DFT-r2SCAN predicts that Au₆AgPd₅ (space group Cmmm, orthorhombic) has an average QTAIM atomic volume of Pd of 15.3 Å^3, an average QTAIM atomic volume of Ag of 14.8 Å^3 and an average QTAIM atomic volume of Au of 17.5 Å^3. DFT-r2SCAN gives Zr4Bi2AsP (space group P-3m1) an average QTAIM atomic volume of Zr of 15.4 Å^3, an average QTAIM atomic volume of Bi of 33.9 Å^3, an average QTAIM atomic volume of As of 26.4 Å^3 and an average QTAIM atomic volume of P of 24.7 Å^3. DFT-r2SCAN predicts that BeHgS₂ (space group I4̄2d, tetragonal) has an average QTAIM atomic volume of Hg of 22.9 Å^3, an average QTAIM atomic volume of Be of 2.0 Å^3 and an average QTAIM atomic volume of S of 25.9 Å^3. DFT-r2SCAN predicts that Fe3Se4S2 (space group Pm) has an average QTAIM atomic volume of Fe of 9.9 Å^3, an average QTAIM atomic volume of Se of 18.7 Å^3 and an average QTAIM atomic volume of S of 17.5 Å^3. r2SCAN+rVV10 predicts that CuPSe3 (space group C2/m) has an average QTAIM atomic volume of Cu of 12.6 Å^3, an average QTAIM atomic volume of P of 14.7 Å^3 and an average QTAIM atomic volume of Se of 28.3 Å^3. r2SCAN+U gives NpInFeO₆ (space group P4₂nm, tetragonal) an average QTAIM atomic volume of Fe of 7.7 Å^3, an average QTAIM atomic volume of In of 11.5 Å^3, an average QTAIM atomic volume of Np of 14.0 Å^3 and an average QTAIM atomic volume of O of 13.2 Å^3. DFT-r2SCAN predicts that La4ZnC (space group C2/c) has an average QTAIM atomic volume of La of 31.1 Å^3, an average QTAIM atomic volume of Zn of 35.8 Å^3 and an average QTAIM atomic volume of C of 18.5 Å^3. r2SCAN+rVV10 predicts that Hf3Te4S2 (space group P3m1) has an average QTAIM atomic volume of Hf of 13.9 Å^3, an average QTAIM atomic volume of Te of 37.5 Å^3 and an average QTAIM atomic volume of S of 29.6 Å^3. DFT-r2SCAN predicts that Pt₇Sr₂O₁₈ (space group P1̄, triclinic) has an average QTAIM atomic volume of Sr of 16.4 Å^3, an average QTAIM atomic volume of Pt of 12.1 Å^3 and an average QTAIM atomic volume of O of 11.0 Å^3. DFT-r2SCAN gives Ir₅Hf₄Y (space group P4/mmm, tetragonal) an average QTAIM atomic volume of Y of 14.9 Å^3, an average QTAIM atomic volume of Hf of 12.1 Å^3 and an average QTAIM atomic volume of Ir of 23.5 Å^3. DFT-r2SCAN predicts that PdRu₂Ti₃ (space group P4/mmm, tetragonal) has an average QTAIM atomic volume of Ti of 9.5 Å^3, an average QTAIM atomic volume of Ru of 20.0 Å^3 and an average QTAIM atomic volume of Pd of 20.3 Å^3. r2SCAN+U gives Cu₃TlNa₄F₁₂ (space group Im3̄, cubic) an average QTAIM atomic volume of Na of 7.7 Å^3, an average QTAIM atomic volume of Tl of 26.7 Å^3, an average QTAIM atomic volume of Cu of 10.7 Å^3 and an average QTAIM atomic volume of F of 14.5 Å^3. DFT-r2SCAN predicts that Cu₃CaGe₄O₁₂ (space group Im3̄, cubic) has an average QTAIM atomic volume of Ca of 10.4 Å^3, an average QTAIM atomic volume of Cu of 9.1 Å^3, an average QTAIM atomic volume of Ge of 6.0 Å^3 and an average QTAIM atomic volume of O of 10.5 Å^3. DFT-r2SCAN gives In₃NiSc₈ (space group P6₃mc, hexagonal) an average QTAIM atomic volume of Sc of 14.0 Å^3, an average QTAIM atomic volume of Ni of 33.6 Å^3 and an average QTAIM atomic volume of In of 39.8 Å^3. r2SCAN+rVV10 gives KRbI₂ (space group R3̄m, rhombohedral) an average QTAIM atomic volume of Rb of 30.5 Å^3, an average QTAIM atomic volume of K of 23.2 Å^3 and an average QTAIM atomic volume of I of 63.8 Å^3. DFT-r2SCAN gives SnCaB (space group P6̄m2, hexagonal) an average QTAIM atomic volume of Ca of 14.5 Å^3, an average QTAIM atomic volume of B of 18.5 Å^3 and an average QTAIM atomic volume of Sn of 27.4 Å^3. DFT-r2SCAN predicts that OsYB₂ (space group Pnma, orthorhombic) has an average QTAIM atomic volume of Y of 13.0 Å^3, an average QTAIM atomic volume of Os of 18.7 Å^3 and an average QTAIM atomic volume of B of 9.0 Å^3. DFT-r2SCAN predicts that CrTbB₄ (space group Pbam, orthorhombic) has an average QTAIM atomic volume of Tb of 13.8 Å^3, an average QTAIM atomic volume of Cr of 9.5 Å^3 and an average QTAIM atomic volume of B of 9.0 Å^3. r2SCAN+U+rVV10 predicts that FeAg₂I₄ (space group I4̄2m, tetragonal) has an average QTAIM atomic volume of Ag of 25.2 Å^3, an average QTAIM atomic volume of Fe of 16.1 Å^3 and an average QTAIM atomic volume of I of 45.8 Å^3. DFT-r2SCAN gives Sm₄N₂S₃ (space group C2/m, monoclinic) an average QTAIM atomic volume of Sm of 18.2 Å^3, an average QTAIM atomic volume of N of 18.9 Å^3 and an average QTAIM atomic volume of S of 31.6 Å^3. r2SCAN+rVV10 gives K5H3Br2 (space group C2/m) an average QTAIM atomic volume of K of 23.2 Å^3, an average QTAIM atomic volume of H of 22.0 Å^3 and an average QTAIM atomic volume of Br of 46.7 Å^3. DFT-r2SCAN predicts that Sn₂Al₃AgLa₃ (space group P6̄2m, hexagonal) has an average QTAIM atomic volume of La of 24.1 Å^3, an average QTAIM atomic volume of Ag of 26.4 Å^3, an average QTAIM atomic volume of Al of 20.9 Å^3 and an average QTAIM atomic volume of Sn of 34.6 Å^3. DFT-r2SCAN gives AlGaRh₂Ni₂Ti₂ (space group P4̄m2, tetragonal) an average QTAIM atomic volume of Ti of 9.3 Å^3, an average QTAIM atomic volume of Ni of 14.0 Å^3, an average QTAIM atomic volume of Rh of 19.9 Å^3, an average QTAIM atomic volume of Ga of 13.0 Å^3 and an average QTAIM atomic volume of Al of 7.0 Å^3. r2SCAN+rVV10 predicts that RhY₄Te₂Se (space group P2/m, monoclinic) has an average QTAIM atomic volume of Y of 16.4 Å^3, an average QTAIM atomic volume of Rh of 34.4 Å^3, an average QTAIM atomic volume of Te of 40.3 Å^3 and an average QTAIM atomic volume of Se of 32.2 Å^3. r2SCAN+U gives V₂O₃ (space group P1̄, triclinic) an average QTAIM atomic volume of V of 8.1 Å^3 and an average QTAIM atomic volume of O of 12.4 Å^3. DFT-r2SCAN predicts that Ni₄Y₂Ge₃Sb (space group P4̄m2, tetragonal) has an average QTAIM atomic volume of Y of 15.4 Å^3, an average QTAIM atomic volume of Ni of 14.8 Å^3, an average QTAIM atomic volume of Ge of 18.3 Å^3 and an average QTAIM atomic volume of Sb of 21.4 Å^3. DFT-r2SCAN gives Pd7Cu (space group Fm-3m) an average QTAIM atomic volume of Pd of 15.0 Å^3 and an average QTAIM atomic volume of Cu of 11.4 Å^3. DFT-r2SCAN predicts that KAsBrF₃ (space group P1̄, triclinic) has an average QTAIM atomic volume of K of 20.4 Å^3, an average QTAIM atomic volume of As of 15.2 Å^3, an average QTAIM atomic volume of Br of 39.4 Å^3 and an average QTAIM atomic volume of F of 15.5 Å^3. r2SCAN+U+rVV10 gives FeS₂O₈ (space group C2/m, monoclinic) an average QTAIM atomic volume of Fe of 7.5 Å^3, an average QTAIM atomic volume of S of 3.4 Å^3 and an average QTAIM atomic volume of O of 14.6 Å^3. DFT-r2SCAN predicts that Cu₁₇MgLa (space group R3m, rhombohedral) has an average QTAIM atomic volume of La of 19.9 Å^3, an average QTAIM atomic volume of Mg of 6.7 Å^3 and an average QTAIM atomic volume of Cu of 13.4 Å^3. DFT-r2SCAN predicts that Ga₂CuY₂Ge (space group P6̄m2, hexagonal) has an average QTAIM atomic volume of Y of 16.4 Å^3, an average QTAIM atomic volume of Cu of 18.2 Å^3, an average QTAIM atomic volume of Ga of 22.7 Å^3 and an average QTAIM atomic volume of Ge of 24.6 Å^3. DFT-r2SCAN gives LiK₂BS₃ (space group C2, monoclinic) an average QTAIM atomic volume of K of 22.7 Å^3, an average QTAIM atomic volume of Li of 3.5 Å^3, an average QTAIM atomic volume of B of 4.9 Å^3 and an average QTAIM atomic volume of S of 37.6 Å^3.